DFT results

| Crystal | Symmetry | Case | Functional | Remark | Result |
|---|---|---|---|---|---|
| α-Cr2O3 | - | uniaxially strained by +0.75% along [11-20] | CHGNet 0.3.0 (machine-learned potential) | - | strain energy per atom 0.283 meV per atom; uniaxial tensile stress (negative in compression) 1.170 GPa |
| rhombohedral Hf5CN4 | R-3m, No. 166 | -0.8% biaxial strain parallel to (0001) | PET-MAD-S 1.6 (machine-learned potential) | - | strain energy per atom 1.855 meV per atom; average in-plane stress (σxx + σyy)/2 (tensile > 0) -3.183 GPa |
| tetragonal SiS2 | I-42d, No. 122 | +0.8% biaxial strain parallel to (001) | WC | - | strain energy per atom 0.032 meV per atom; average in-plane stress (σxx + σyy)/2 (tensile > 0) 0.171 GPa |
| zinc-blende AlAs | F-43m | +4.5% shear strain between [110] and [001] | PET-OMat-S (machine-learned potential) | - | strain energy per atom 7.834 meV per atom; shear stress component 2.365 GPa |
| HfZrSe2Te2 | - | sheet, uniaxial strain of -1% parallel to the shortest primitive vector | PET-MAD-S 1.6 (machine-learned potential) | - | strain energy per atom 0.691 meV per atom; uniaxial membrane stress (negative in compression) -0.511 N/m |
| rhombohedral InCrO3 | R3c, No. 161 | -2% biaxial strain parallel to (11-20) | PET-OMat-S (machine-learned potential) | - | strain energy per atom 7.684 meV per atom; average in-plane stress (σxx + σyy)/2 (tensile > 0) -5.443 GPa |
| rhombohedral Bi2Te2Se | R3m, No. 160 | uniaxially strained by +1.6% along [1-100] | PET-OMat-S+D3(BJ) (machine-learned potential) | - | strain energy per atom 0.960 meV per atom; uniaxial tensile stress (negative in compression) 0.602 GPa |
| tetragonal SnF2 | - | +2% biaxial strain parallel to (001) | DFT (PBEsol) | - | strain energy per atom 0.707 meV per atom; average in-plane stress (σxx + σyy)/2 (tensile > 0) 0.750 GPa |
| Pb2ZrTiO6 | Pmm2 | +1% biaxial strain in the (010) plane | MACE-MPA-0 (machine-learned potential) | doubtful: it relaxed to a cell whose proportions differ from the given one's by over 8% | strain energy per atom 1.041 meV per atom; average in-plane stress (σxx + σyy)/2 (tensile > 0) 1.101 GPa |
| MnFeNiO4 | Imma | +1.6% uniaxial strain along [100], other dimensions held | MACE-MPA-0 (machine-learned potential) | - | strain energy per atom 2.187 meV per atom; uniaxial tensile stress (negative in compression) 3.901 GPa |
| CrTe2 | - | sheet, uniaxial strain of +1.6% parallel to the shortest primitive vector | PET-OMat-S (machine-learned potential) | - | strain energy per atom 0.710 meV per atom; uniaxial membrane stress (negative in compression) 0.402 N/m |
| monoclinic CdHg3Se2Te2 | Pm, No. 6 | -1.2% biaxial strain parallel to (001) | DFT (PBEsol) | - | strain energy per atom 2.325 meV per atom; average in-plane stress (σxx + σyy)/2 (tensile > 0) -0.943 GPa |
| wurtzite-derived ZnSiN2 | - | +0.8% biaxial strain parallel to (010) | r2SCAN meta-GGA | - | strain energy per atom 1.688 meV per atom; average in-plane stress (σxx + σyy)/2 (tensile > 0) 3.358 GPa |
| trigonal GaIn5N6 | P3m1, No. 156 | -1.5% biaxial strain parallel to (11-20) | DFT (PBE) | - | strain energy per atom 4.950 meV per atom; average in-plane stress (σxx + σyy)/2 (tensile > 0) -3.324 GPa |
| cubic K2SiF6 | Fm-3m | +1.6% uniaxial strain along [001] | PET-OMat-S (machine-learned potential) | - | strain energy per atom 0.273 meV per atom; uniaxial tensile stress (negative in compression) 0.351 GPa |
| orthorhombic Hf2ZrTiO8 | Cmmm, No. 65 | -1.2% biaxial strain parallel to (010) | PET-OMat-S (machine-learned potential) | - | strain energy per atom 5.961 meV per atom; average in-plane stress (σxx + σyy)/2 (tensile > 0) -6.663 GPa |
| monoclinic Zr4Cr3N7 | C2/m, No. 12 | uniaxially strained by -3% along [100] | MACE-MPA-0 (machine-learned potential) | - | strain energy per atom 10.11 meV per atom; uniaxial tensile stress (negative in compression) -10.23 GPa |
| orthorhombic ordered Ge0.75Si0.25 | Pmn21, No. 31 | +1.5% [001] uniaxial strain, lateral dimensions fixed | GFN1-xTB (tight binding) | - | strain energy per atom 2.024 meV per atom; uniaxial tensile stress (negative in compression) 1.794 GPa |
| 2H-SiC | P63mc | -0.75% biaxial strain in the (0001) plane | DFT (PBE) | - | strain energy per atom 2.296 meV per atom; average in-plane stress (σxx + σyy)/2 (tensile > 0) -4.536 GPa |
| tetragonal ordered AlAs0.4Sb0.6 | I-4m2, No. 119 | +0.5% biaxial strain parallel to (001) | SevenNet-l3i5 (machine-learned potential) | - | strain energy per atom 0.291 meV per atom; average in-plane stress (σxx + σyy)/2 (tensile > 0) 0.331 GPa |
| BP | P63/mmc | +1% uniaxial strain along [1-100] | DFT-LDA | - | strain energy per atom 1.796 meV per atom; uniaxial tensile stress (negative in compression) 3.891 GPa |
| hexagonal In2GaAlO6 | P-6m2, No. 187 | -4.5% biaxial strain parallel to (0001) | MACE-MPA-0 (machine-learned potential) | - | strain energy per atom 50.50 meV per atom; average in-plane stress (σxx + σyy)/2 (tensile > 0) -16.88 GPa |
| SbAsN2 | - | sheet, biaxial in-plane strain ε = +2.25% | PW91 | - | strain energy per atom 7.640 meV per atom; mean normal membrane stress (tension positive) 1.642 N/m |
| cubic MgTlH3 | Pm-3m, No. 221 | +2% biaxial strain parallel to (110) | DFT (PBE) | - | strain energy per atom 2.602 meV per atom; average in-plane stress (σxx + σyy)/2 (tensile > 0) 1.703 GPa |